DFT results

compound; space group; method; plasma frequency [eV]; rms Fermi velocity [×10⁵ m/s]; resistivity times mean free path [×10⁻¹⁶ Ω m²]; lowest plasma frequency [eV]; highest plasma frequency [eV]; resistivity times mean free path along best axis [×10⁻¹⁶ Ω m²]
Pd5InAs; P4/mmm; DFT-r2SCAN; 3.28; 6.70; 32.9; 3.09; 3.63; 25.6
Zr3Ni4Si4; Immm; DFT-r2SCAN; 1.74; 2.91; 59.9; 1.14; 1.98; 49.4